As4S4 (tetraarsenic tetrasulfide) (C2/c) by r2SCAN+D4 => total magnetic moment per atom 0.0 μB per atom
HfTi2S6 (P21/m) by r2SCAN, of the electrons alone, at long wavelengths => index of refraction (n) 3.324, optical anisotropy Δn 1.443
YBH (Cmcm) by r2SCAN+rVV10 => atomic volume 12 Å³ per atom
Tl3Te4Br (P4/mmm) by r2SCAN+rVV10 => total magnetic moment per atom 0.0 μB per atom
LiPtH (R-3m) by r²SCAN => density 11.03 g/cm³, atomization energy per atom 3.66 eV/atom, density of states at the Fermi energy 0.167 per eV per atom
AgBiS2 (silver bismuth sulfide) (Fd-3m) by r2SCAN+rVV10 => effective hole mass mh* along the direction of largest mass 0.44 m_e, energy separation to the next band at the valence band maximum 0.00 eV, minimum energy separation to the next conduction band for states near the CBM 0.09 eV, minimum VB1–VB2 splitting over states near the VBM 0.00 eV, maximum electron or hole effective mass over all directions 0.44 m_e
LuCuZnIn (F-43m) by r²SCAN => r2SCAN square-wire resistivity ρ (w = 8 nm, T = 300 K) 20.6 μΩ·cm
BaAgSeF (P4/nmm) by r2SCAN+rVV10 => total magnetic moment per atom 0.0 μB per atom
Sm2CoAlO6 (P21/c) by r2SCAN+U => formation enthalpy -3.1 eV/atom
FeCr2Se4 (C2/m) by r²SCAN => formation enthalpy -0.7 eV/atom
LiNbSi2 (I4/mmm), wavelength: 633, thickness: 10 by r2SCAN, for the best-conducting or the mean polarisation => energy of the lowest-lying plasmon mode for the most conducting or the mean polarization 19.23 eV
1T-titanium ditelluride by r2SCAN+D4 => transport spin polarisation Pt (negative for minority spin) 0.0 %, root mean square Fermi velocity 4.10 10⁵ m/s, minimum directional plasma frequency 1.63 eV, intraband plasma frequency maximised over crystal directions 2.96 eV, resistivity × mean free path (ρλ) 32.7 10⁻¹⁶ Ω m², ρ0λ along the optimal transport axis 25.6 10⁻¹⁶ Ω m²
Pt2SiP (Pmn21) by r²SCAN => atomic volume 16 Å³ per atom
RbNaAu (Pnma) by r²SCAN => density 5.08 g/cm³, energy above the convex hull of competing phases 35 meV per atom, atomization energy per atom 1.97 eV/atom, density of states at the Fermi energy 0.53 per eV per atom
K2Cu2TiS4 (P42/mcm) by r²SCAN => total magnetic moment per atom 0.0 μB per atom
YPtI (R-3m) by r2SCAN+rVV10 => total magnetic moment per atom 0.0 μB per atom